Calculations on Rh6Li5B4 in P4/mmm with DFT (r2SCAN) yield an enthalpy of formation of -0.51 eV atom⁻¹. With DFT (r2SCAN), we obtain for PbYb2Li in Fm-3m a volume of 27.1 Å3/atom. With DFT (r2SCAN), we obtain for GaCsTe2 in I-42d a ρ of 4.74 g/cm³, an E_compound − E_competing phases of 61 meV/atom and a cohesive energy of the solid of 2.86 eV atom⁻¹. Calculations on diiron trioxide in P4_2/ncm with r2SCAN+U yield an enthalpy of formation of -1.47 eV atom⁻¹. When Fe2O3 (hematite, R-3c) is measured, the formation enthalpy is -196.5 kcal/mol (298 K).